Calculated properties

With r²SCAN, we obtain for the 121Sb Mössbauer spectrum of AcRhSbO6 [P-31c] a Sb quadrupole coupling constant of -3.33 mm/s, a zz component of the Sb electric-field-gradient tensor in its principal axis system of 7.60 ×10²¹ V/m² and a (Vxx − Vyy)/Vzz at the Sb site of 0.16. Calculations on ScAgAu2Al2 [P-3m1] with r²SCAN yield a zz component of the Au electric-field-gradient tensor in its principal axis system of 18.0 ×10²¹ V/m², a (Vxx − Vyy)/Vzz at the Au site of 0.00, an unsigned quadrupole coupling constant (QCC) of Au of 238 MHz and a position of the highest-frequency peak in the gold NQR spectrum of 119 MHz. With r2SCAN+rVV10 shifted to the HSE06 gap, we obtain for TlPb₂NpBr₈ [#10] an E_onset (direct absorption, α = 10/μm) of 4.26 eV. Calculations on SrCa₂SbN [#123] with HSE06+SOC yield a thermopower of the undoped material at 600 K assuming DOS-proportional scattering of 75 μV K⁻¹ and a thermopower of the undoped material at 900 K assuming DOS-proportional scattering of 18 μV K⁻¹. Calculations on La8Rh3Ir [Cm] with r²SCAN yield a zz component of the Ir electric-field-gradient tensor in its principal axis system of -17.8 ×10²¹ V/m², a (Vxx − Vyy)/Vzz at the Ir site of 0.35, an unsigned quadrupole coupling constant (QCC) of Ir of 352 MHz and a position of the highest-frequency peak in the iridium NQR spectrum of 179 MHz. With r²SCAN, we obtain for the Co/GaSb(100) interface an interface energy of 1.36 J m⁻². Calculations on BaSrTiSe₄ [#11] with r2SCAN+SOC yield an undoped Seebeck coefficient at 900 K of 504 μV K⁻¹. Calculations on Cu2NiSbS4 [I-42m] with r2SCAN+SOC yield an orbital contribution to the Ni magnetic moment with spins oriented along the c axis of 0.106 Bohr magnetons. With r²SCAN, we obtain for LaIrGe [I41md] an unsigned quadrupole coupling constant (QCC) of Ir of 595 MHz and a position of the highest-frequency peak in the iridium NQR spectrum of 331 MHz. Calculations on the Zn vacancy in ilmenite-type zinc metagermanate [#148] with r2SCAN with HSE06 band edges (remark: further charges may be stable) yield a triple donor level (+3/+2) above Ev of 0.59 eV and a triple donor level (+3/+2) below Ec of 3.83 eV. With r2SCAN+SOC, we obtain for electrons in Sb2Te5 [C2/m] (remark: The undoped crystal's own electrons and holes change the coefficient by 10 μV/K or more up to 10¹⁹ per cm³ at 600 K and up to 10¹⁹ at 900 K, and the second set's often at heavier doping and lower temperature too. Those values hang on the gap, and on giving electrons and holes the same relaxation time. r2SCAN usually makes a gap too narrow. HSE06 gives these bands a gap of 0.49 eV) a thermopower at 900 K for a doping level of 1e+21 cm⁻³ of -94 μV K⁻¹. Calculations on Ca₆N₃Se [#11] with r²SCAN yield an effective mass of electrons of 1.60 m0. With HSE, we obtain for the Sb vacancy in CaCuSb [#194] (remark: further charges may be stable) a double acceptor level (-1/-2) above Ev of 0.20 eV and a double acceptor level (-1/-2) below Ec of 0.09 eV. Calculations on Cr2Ni5Ir [Pbam] with r2SCAN+SOC yield a MAE density of 0.71 MJ/m³, a magnetocrystalline anisotropy energy of 0.20 meV per magnetic atom, an anisotropy field Ba of 4.2 T, a magnetic hardness parameter of 2.21 and an upper limit of the energy product of 36 kJ/m³. With DD-RSH-CAM, we obtain for a Nb-for-Hf substitution in CaHfTi₂O₇ [#2] (2i site at (0.5, 0.76, 0.97)) (remark: further charges may be stable) a donor ionization energy (+1/0) of 1.50 eV. Calculations on an O self-interstitial in cristobalite-type boron arsenate [#82] with HSE yield a double donor level (+2/+1) above Ev of 0.72 eV, a double donor level (+2/+1) below Ec of 6.14 eV, a donor level (+1/0) above Ev of 2.14 eV, a donor ionization energy (+1/0) of 4.72 eV, an acceptor ionization energy (0/-1) of 4.02 eV and an acceptor level (0/-1) below Ec of 2.84 eV. Calculations on MgNi₂ [#194] with r²SCAN yield a Curie temperature of 144 K, a mean-field critical temperature of 232 K, a Curie–Weiss temperature of 231 K and a magnon band width of 597 meV. Calculations on the H interstitial in Ba₃In₂O₆ [#139] with r2SCAN with HSE06 band edges yield a transition level (+1/-1) below Ec of 0.24 eV. With r2SCAN+SOC, we obtain for electrons in 14H-SiC [P3m1] a thermopower at 600 K for a doping level of 1e+18 cm⁻³ of -569 μV K⁻¹, a thermopower at 600 K for a doping level of 1e+19 cm⁻³ of -372 μV K⁻¹, a thermopower at 600 K for a doping level of 1e+20 cm⁻³ of -186 μV K⁻¹ and a thermopower at 600 K for a doping level of 1e+21 cm⁻³ of -63 μV K⁻¹. Calculations on ScCo3Ru3P4 [P-6m2] with r2SCAN+SOC yield an orbital contribution to the Co magnetic moment with spins oriented along the c axis of 0.019 Bohr magnetons, an orbital contribution to the Ru magnetic moment with spins oriented along the c axis of -0.010 Bohr magnetons and a m_orb(Co) for M ∥ [120] of 0.021 Bohr magnetons. With r2SCAN+SOC, we obtain for MnRuIrSn [#216] a MAE density of 0.60 MJ/m³ and a magnetocrystalline anisotropy energy of 0.23 meV per magnetic atom. With r²SCAN, we obtain for gold-197 Mössbauer spectra of ScAu₂Si [#63] a quadrupolar splitting for Au of 0.99 mm/s, a zz component of the Au electric-field-gradient tensor in its principal axis system of 8.43 ×10²¹ V/m² and a (Vxx − Vyy)/Vzz at the Au site of 0.81. Calculations on a Co-for-Nb substitution in barium metaniobate [#55] (defect formation energy minimized over growth conditions) with r2SCAN with HSE06 band edges yield a defect formation energy of the +2 charge state for EF at the valence band edge of 1.18 eV, a defect formation energy of the +1 charge state for EF at the valence band edge of 1.78 eV, a defect formation energy of the 0 charge state for EF at the valence band edge of 2.94 eV, a defect formation energy of the -1 charge state for EF at the valence band edge of 4.31 eV, a defect formation energy of the -2 charge state for EF at the valence band edge of 6.04 eV and a defect formation energy of the -3 charge state for EF at the valence band edge of 8.67 eV. Calculations on Ba3Sr2Ag [Immm] with r²SCAN yield a zz component of the Sr electric-field-gradient tensor in its principal axis system of 1.82 ×10²¹ V/m², a (Vxx − Vyy)/Vzz at the Sr site of 0.31, an unsigned quadrupole coupling constant (QCC) of Sr of 13.4 MHz, a position of the highest-frequency peak in the strontium NQR spectrum of 2.22 MHz, a zz component of the Ag electric-field-gradient tensor in its principal axis system of 1.64 ×10²¹ V/m² and a (Vxx − Vyy)/Vzz at the Ag site of 0.83. Calculations on KIrH₂Cl₈ [#2] with r2SCAN+rVV10 shifted to the HSE06 gap yield a direct absorption coefficient at 589 nm of 19 per μm. Calculations on KLiTiF₆ [#149] with r²SCAN yield a u_rms of K along c at 298 K of 0.122 Å, an rms thermal displacement of K atoms normal to the c axis at 298 K of 0.159 Å, a u_rms of Li along c at 298 K of 0.182 Å, an rms thermal displacement of Li atoms normal to the c axis at 298 K of 0.137 Å, a u_rms of Ti along c at 298 K of 0.131 Å and an rms thermal displacement of Ti atoms normal to the c axis at 298 K of 0.110 Å. Calculations on gold-197 Mössbauer spectra of Ba₂Ag₂Au [#12] with r²SCAN yield a quadrupolar splitting for Au of 2.46 mm/s, a zz component of the Au electric-field-gradient tensor in its principal axis system of 23.1 ×10²¹ V/m² and a (Vxx − Vyy)/Vzz at the Au site of 0.18. Calculations on electron transport in SrLa₂WO₇ [#14] with HSE06+SOC (remark: The electrons are so heavy that they may hop rather than move in bands, which the calculation assumes) yield a peak relaxation-time-normalized power factor at room temperature of 7.7 ×10¹⁰ W/(m K² s). With r2SCAN+SOC, we obtain for La₂FeN₃ [#71] a Fe orbital moment for magnetization along [−0.05 1 0] of 0.049 Bohr magnetons. Calculations on Dy₂Co(SO₄)₂(TeO₃)₂ [#2] (at a temperature of 300 K) with r2SCAN+U yield a four-phonon share of heat-carrying phonon scattering in per cent of 8 and a wave-like tunneling share of κL in percent of 12. Calculations on Cr on Ba's site in hexagonal antiperovskite Ba3SbN [P63/mmc] (in the growth that favours it most) with r2SCAN+rVV10 with HSE06 band edges (remark: further charges may be stable) yield a defect formation enthalpy with the Fermi energy at midgap of 1.92 eV. Calculations on Pca21 ZrO2(100) on R-3m Ge4As2Te7(0001) with r2SCAN+rVV10 with HSE06 band edges yield a valence band step from Ge₄As₂Te₇ to ZrO₂ of -3.31 eV and a conduction band step from Ge₄As₂Te₇ to ZrO₂ of 2.07 eV.